tantalum(IV) carbide (TaC) (space group #194) was studied in r2SCAN, where its minimum plasma frequency over all directions equals 3.20 eV, its maximum directional plasma frequency ω<sub>p</sub>,max equals 4.24 eV, its plasma frequency for light polarized along a equals 4.24 eV, its ω<sub>p</sub> (E ∥ b) equals 4.24 eV, its Drude plasma frequency for E ∥ c equals 3.20 eV and its root mean square Fermi velocity equals 5.86 10⁵ m/s.
Bi<sub>17</sub>As<sub>2</sub> (space group #12) was studied in r2SCAN+rVV10, where its minimum plasma frequency over all directions equals 2.27 eV, its maximum directional plasma frequency ω<sub>p</sub>,max equals 3.47 eV, its plasma frequency for light polarized along a equals 2.66 eV, its ω<sub>p</sub> (E ∥ b) equals 2.71 eV, its Drude plasma frequency for E ∥ c equals 3.20 eV and its root mean square Fermi velocity equals 4.93 10⁵ m/s.
Within r2SCAN+rVV10, K3BaBi4O12 (space group Im-3m) is found to have a minimum plasma frequency over all directions of 3.16 eV, a maximum directional plasma frequency ω<sub>p</sub>,max of 3.16 eV, a plasma frequency for light polarized along a of 3.16 eV, an ω<sub>p</sub> (E ∥ b) of 3.16 eV, a Drude plasma frequency for E ∥ c of 3.16 eV and a root mean square Fermi velocity of 11.37 10⁵ m/s.
Within PBEsol, B2 ScIr is found to have a minimum plasma frequency over all directions of 3.76 eV, a maximum directional plasma frequency ω<sub>p</sub>,max of 3.76 eV, a plasma frequency for light polarized along a of 3.76 eV, an ω<sub>p</sub> (E ∥ b) of 3.76 eV, a Drude plasma frequency for E ∥ c of 3.76 eV and a root mean square Fermi velocity of 6.50 10⁵ m/s.